DFT results

| Compound | Case | Method | Remark | Result |
|---|---|---|---|---|
| pristine Cu2O(111) | ordered monolayer of the thiol C2H6S (R-SH → RS* + H*, R = ethyl, H* on a surface anion), 3.23 molecules per nm², 1 per cell | r2SCAN+rVV10 on rev-vdW-DF2 geometries | this kind of calculation missed its lab check; such changes were mostly too negative; a non-stoichiometric surface may be more stable; includes a rearrangement of the surface | Φ_coated − Φ_uncoated (step in E_vac at zero band bending) -0.79 eV |
| gas-phase dissociative electron attachment e⁻ + Mn(MeCp) → Mn + MeCp⁻ | - | r2SCAN-D4//ωB97X-D3(BJ) | not checked against measurements | 0 K thermochemical limit for the reaction 1.24 eV |